CuBaLiS2 (P4/nmm, No. 129); HSE06; calculated band gap 1.72 eV
ordered InAs0.5P0.5 (P-4m2, No. 115); HSEsol; calculated band gap 0.89 eV
Ba2K2Te2O9 (P-3m1, No. 164); HSE06; calculated band gap 1.17 eV
Mo3Se2I2 (R3, No. 146); HSE06; calculated band gap 2.03 eV
In2AgLiTe4 (I-42m, No. 121); r2SCAN; calculated band gap 0.84 eV
InBaO2Cl (P-6m2, No. 187); HSE06; calculated band gap 3.39 eV
MgSeO3 (Pnma); HSE06; calculated band gap 5.60 eV
antimony telluroiodide (C2/m, No. 12); HSE06; calculated band gap 1.29 eV; vs measured: SbTeI (phase not stated): optical gap 1.28 eV (in the basal plane, E perpendicular to c)
Cd3SbTeSe3I (P63mc, No. 186); HSE06; calculated band gap 2.62 eV
SrTlO2Cl (C2/m, No. 12); r2SCAN; calculated band gap 2.04 eV
YNaCl4 (P-1, No. 2); r2SCAN+rVV10; calculated band gap 4.92 eV
SrCaNCl (R-3m); r2SCAN+rVV10; calculated band gap 2.35 eV
AlZn2MgN3 (P2/m, No. 10); r2SCAN; calculated band gap 0.97 eV
HfCsO2F (P4/mmm, No. 123); r2SCAN+rVV10; calculated band gap 3.14 eV
Cd4Na2S5 (P3m1, No. 156); r2SCANh; calculated band gap 2.10 eV
BiIrOS2 (C2/m); HSE06; calculated band gap 1.43 eV